Q: What does HSE06 on r2SCAN geometries give for a Ga atom (neighbours O at 1.81, 1.82 and 1.91 Å; H at 1.57 Å; nearest metal Ga at 2.85 Å; 1.57 Å from the defect) at an O vacancy holding two H (charge 0; as two H on metals; the missing O was bonded to 1 In, 1 Ga and 2 Zn; nearest metals In at 1.9 Å, Ga at 2.0 Å, Zn at 2.1 Å, Zn at 2.2 Å and Zn at 3.6 Å) in amorphous oxide with a metal composition of In:Ga:Zn = 2:1:1 (remark: such values missed their lab check; a learned potential made the glass; the sign means little, as η is near 1)?
A: The quadrupole coupling C_Q of ⁷¹Ga is 21.7 MHz and the field-gradient asymmetry η is 0.90.

Q: What does r2SCAN with half a core hole give for an O atom (neighbours Ga at 1.79 Å (which has 4 O), Ga at 1.87 Å (5 O), Zn at 1.91 Å (4 O)) in amorphous InGaZnO4 of low density (5.24 g/cm³) (defect-free, quenched sample 3, 1 eV broadening, energy scale calibrated to ZnO's measured peak) (remark: such values missed their lab check; a learned potential made the glass)?
A: The onset of the O K-edge absorption (where the cross-section reaches 0.25 Mb) is 533.07 eV, the centroid of the O K-edge absorption (over 528 to 548 eV) is 539.48 eV, the peak energy of the O K-edge absorption (1st of 2 peaks) is 535.4 eV and the peak energy of the O K-edge absorption (2nd of 2 peaks) is 538.1 eV.

Q: What does r²SCAN give for Zn on Ta's site in B-Ta2O5 (C2/c)?
A: The distance from the Zn atom to its nearest neighbour, O (charge +2) is 1.83 Å, the displacement of the Zn atom from the lattice site (charge +2) is 1.43 Å, the distance from the Zn atom to its nearest neighbour, O (charge +1) is 1.83 Å, the displacement of the Zn atom from the lattice site (charge +1) is 1.22 Å, the distance from the Zn atom to its nearest neighbour, O (charge -3) is 1.95 Å and the displacement of the Zn atom from the lattice site (charge -3) is 0.03 Å.

Task: estimate the PBEsol + Boltzmann transport result for Pd/Si-terminated Fe2P-type Pd2Si(0001) with 8.3 O atoms per nm², deposited at random and annealed (mean of 2 samples, cut with its top layer 1.75 Å above the next (Pd/Si) layer, termination variant 1, 145 Å² surface cell) (remark: the same calculation in r2SCAN missed its lab check on pure metals).
Answer: diffuseness 1 - p of electron scattering (share of drift momentum lost, 0 if specular) 0.635 and added resistivity times thickness per surface of a thick film 32.90 μΩ cm nm

Task: estimate the rev-vdW-DF2 result for BH3 adsorbed on Ni(111).
Answer: shortest bond from adsorbate B to surface Ni 2.01 Å, shortest bond from adsorbate H to surface Ni 1.74 Å and B-H bond length within the adsorbate 1.28 Å

Q: What does r²SCAN give for non-defect O atom near the interface of a-InGaZnO4 with an a-Al2O3 overlayer (2.0 Å into the amorphous Al2O3 from interface 2, total charge +1, reaction: O-H → H on another O, sought towards the channel's middle) (remark: one path at one site in one model; not checked against measurements)?
A: The forward barrier is 0.36 eV, the reverse barrier is 0.18 eV and the reaction energy (final less initial state) is 0.18 eV.

Task: estimate the transition-state theory on r2SCAN+rVV10 result for the reaction O-H* + HfCl4 → O-HfCl3* + HCl at a full inhibitor layer of butylphosphonic acid (bound by BuPO3H2 + OH* → PC4H10O3* + H2O; 3.4 per nm²), less one molecule per cell, on amorphous SiO2 film surface with an areal OH density of 4.1/nm² (1.45 nm² slab cell, gas phase at 10 Pa) (remark: not checked against measurements; one patch of a glass that a learned potential made; the slab has a lower form; with estimated vibrations).
Answer: log10 of the net rate per site in s⁻¹, ignoring competing reactions (150 °C) -2.2, log10 of the net rate per site in s⁻¹, ignoring competing reactions (250 °C) 0.7 and log10 of the net rate per site in s⁻¹, ignoring competing reactions (350 °C) 2.7

Q: What does r2SCAN+rVV10 give for the originally bare (0001) face of alpha-Al2O3 with 5.1 oxygen atoms removed per square nanometer and 2 F put in place of each (surface unit cell of 1.37 nm²)?
A: The shift of the vacuum level from the unmodified surface (against the potential deep in the slab) is 1.72 eV.

Task: estimate the r²SCAN result for an O atom (bonded to 1 Ga and 3 Zn; 2.91 Å from the defect) at an O vacancy holding one H (charge -1; as H on metal; the missing O was bonded to 1 In and 2 Zn; nearest metals Zn at 1.9 Å, Zn at 2.2 Å, In at 2.4 Å, In at 2.8 Å and Zn at 3.1 Å) in amorphous oxide with a metal composition of In:Ga:Zn = 2:1:3 (remark: not checked against measurements; a learned potential made the glass; it may ionize in a larger cell; metals trap two of the electrons, and in HSE06 such forms are almost never as stable as charge +1; without the cell's charged background, about 0.2 eV higher per unit of positive charge; with the core hole its sign may differ).
Answer: initial-state O 1s binding-energy shift (relative to its element's mean in the defect-free film) 0.11 eV and initial-state O 1s binding-energy shift (relative to the same atom without the defect) 0.05 eV

Task: estimate the r2SCAN+rVV10 result for GaCl3 on a Si(100)-(2×1) slab whose dimer atoms each carry one Cl (molecularly adsorbed at 0.85 per nm²).
Answer: deformation energy of the surface 0.03 eV, deformation energy of the adsorbate 0.05 eV, interaction energy of the deformed adsorbate and surface -0.49 eV, nonlocal dispersion term of the adsorption energy -0.25 eV, zero-point energy change on adsorption 0.01 eV and highest harmonic wavenumber of the adsorbate 451 cm-1

Q: What does ωB97M-V//ωB97X-D3(BJ) give for the gas-phase dissociative electron attachment e⁻ + YCp3 → YCp2⁻ + Cp (remark: not checked against measurements; spin-contaminated)?
A: The thermochemical threshold energy at 0 K is 3.86 eV.

Task: estimate the r2SCAN on r2SCAN+rVV10 geometries result for a surface Cu atom (bonded to 9 Cu, and to O of the adsorbate; 0.1 Å above the adsorbate-free surface's top heavy atom) beside intact adsorbed H2O2 on clean (111) surface of copper (adsorption density 1.14 nm⁻²) (remark: at best metastable, as a reacted form is lower).
Answer: Bader charge of Cu (ground state) 0.14 e and Bader charge of Cu (with the core hole, counting its charge) 0.64 e

Q: What does HSE06 on r2SCAN geometries give for copper interstitial in amorphous Y2Si2O7 (net charge -1, Fermi energy at midgap, cell average over ground-state sites) (remark: not checked against measurements; a learned potential made the glass; the glass settled further in some cells)?
A: The solution energy (against a free Cu atom) is 0.60 eV.

Task: estimate the PBE0-D3(BJ)//ωB97X-D3(BJ) result for the gas-phase dissociative electron attachment e⁻ + AlCl2(OH) → AlCl(OH) + Cl⁻ (remark: not checked against measurements).
Answer: thermochemical threshold energy at 0 K 1.36 eV

Q: What does r2SCAN+rVV10 give for a freestanding ZrO2 membrane with (010) faces and 6 cation layers, derived from the antipolar orthorhombic Pbca polymorph (lattice allowed to relax in the film plane, areas evaluated as cut, nothing adsorbed, axes of the 10.1 × 5.3 × 5.1 Å cell) (remark: not checked against measurements; the k-mesh can miss a band edge)?
A: The electron affinity (from the bulk band edge, mean of both faces) is 4.60 eV.

Task: estimate the harmonic transition-state theory on r2SCAN+rVV10//rev-vdW-DF2 result for dissociation of adsorbed cyclo[CH(SiH)CHCHCHCH] into adsorbed Cp and adsorbed SiH on Si-terminated C54-TiSi2(111) (remark: the same calculation in rev-vdW-DF2 missed its lab check on barriers; the surface itself rearranges).
Answer: log10 of the backward rate constant in s⁻¹ (300 °C, per site at unit coverages) 7.6

Q: What does harmonic transition-state theory on rev-vdW-DF2 give for the elementary step CCC* → C2* + C* on NiAl(110) with mixed Al/Ni termination (remark: this method missed its lab check on barriers)?
A: The log10 of the forward rate constant in s⁻¹ (200 °C) is 0.9, the log10 of the forward rate constant in s⁻¹ (300 °C) is 3.0, the log10 of the forward rate constant in s⁻¹ (400 °C) is 4.5 and the log10 of the backward rate constant in s⁻¹ (300 °C, per site at unit coverages) is -0.5.

Q: What does r2SCAN+rVV10 give for trimethyl(pyrrolidino)silane adsorbed on 4H-SiC(0001), with one OH on each top Si atom (coverage 1.02 per nm², intact) (remark: an idealized termination)?
A: The net Bader charge on the adsorbate is 0.05 e and the vacuum level shift on adsorption is -0.42 eV.

Q: What does transition-state theory on CCSD(T)//PBE0-D3(BJ) give for the gas-phase reaction NbH(OEt)4 → Nb(OEt)3 + EtOH (remark: not checked against measurements; the saddle lies below the separated products)?
A: The log10 of the high-pressure rate constant in s⁻¹ (200 °C) is -8.2, the log10 of the high-pressure rate constant in s⁻¹ (300 °C) is -4.4 and the log10 of the high-pressure rate constant in s⁻¹ (400 °C) is -1.7.

Q: What does B2GP-PLYP-D3(BJ)//ωB97X-D3(BJ) give for the gas-phase ion-pair formation e⁻ + ZnBr → Zn⁺ + Br⁻ + e⁻ (remark: not checked against measurements)?
A: The thermochemical threshold energy at 0 K is 7.68 eV.

Task: estimate the LAK + Boltzmann transport with a constant mean free path result for TaRhSi (Pnma, orthorhombic) (relaxed using the r2SCAN functional, b the shortest axis and c the longest) (remark: not checked against measurements).
Answer: transverse orbital magnetoresistance Δρ/ρ (averaged over three axes, with field times mean free path at 100 T nm) 2.6 %, transverse orbital magnetoresistance Δρ/ρ (averaged over three axes, with field times mean free path at 1000 T nm) 98 %, longitudinal orbital magnetoresistance Δρ/ρ (averaged over three axes, with field times mean free path at 100 T nm) 1.2 % and longitudinal orbital magnetoresistance Δρ/ρ (averaged over three axes, with field times mean free path at 1000 T nm) 28 %

Task: estimate the r²SCAN result for interstitial H in amorphous In-Ga-O with an In/Ga atomic ratio of 1/1 (charge -1, as a hydroxyl whose O is bonded to Ga at 2.13 Å, In at 2.24 Å, In at 2.36 Å, In at 2.57 Å, with the next O 1.62 Å from H) (remark: a learned potential made the glass; this method's wavenumbers just missed their lab check).
Answer: harmonic O-H stretch wavenumber 2812 cm-1, O-H bond length 1.011 Å and Bader charge of H 0.63 e

Task: estimate the LDA result for a rutile TiO2 supercell (12 formula units) containing 1 oxygen vacancy and 1 Zn substituting for Ti (minimum-energy configuration among those sampled, fully optimized, Pm symmetry, axes as in undistorted rutile, ordered a ≤ b) (remark: not checked against measurements; undoped rutile TiO2 comes out much too soft; includes local shifts around the defects).
Answer: mean polar displacement of Ti along a 0.005 Å, mean polar displacement of Ti along b 0.005 Å and mean polar displacement of Ti along c 0.065 Å

Q: What does r2SCAN+rVV10 with PBEsol's Born charges and ε∞ give for N-substituted anatase TiO2 with 2 of the O atoms replaced and 1 removed in every 16 formula units (lowest arrangement found, stress-free, space group Pm, the ideal anatase cell's axes a ≤ b, single domain at 0 K and fixed strain) (remark: this method missed its lab check)?
A: The permittivity between fields of ±1 MV/cm (along b) is 50.2, the polarization induced by 1 MV/cm (along b, in the stiffer sense) is 4.35 μC/cm², the energy density stored at 1 MV/cm (along b, in the stiffer sense) is 2.18 J/cm³, the polarization induced by 1 MV/cm (along b, in the softer sense) is 4.37 μC/cm² and the energy density stored at 1 MV/cm (along b, in the softer sense) is 2.18 J/cm³.